Calculated properties

| formula | space group | functional | enthalpy of formation [eV atom⁻¹] |
|---|---|---|---|
| zirconium vanadium germanide ZrVGe | I4/mmm, no. 139 | r²SCAN+rVV10 | -0.77 |